When the reaction PH3(g) → PH2* + H* (dissociative adsorption; PH2 goes to the Ga atom and H to the P atom) at two bonded surface atoms (bare Ga and bare P) on bare In0.5Ga0.5P(110) surface (1.36 nm² surface cell) is calculated with r2SCAN+rVV10 (remark: one random arrangement of the alloy), the P-Ga distance at the transition state (a bond that the reaction forms) is 2.38 Å, the H-P distance at the transition state (a bond that the reaction forms) is 1.68 Å, the P-H distance at the transition state (a bond that the reaction breaks) is 1.78 Å and the lower bound on the transition state's imaginary frequency is 922 cm-1.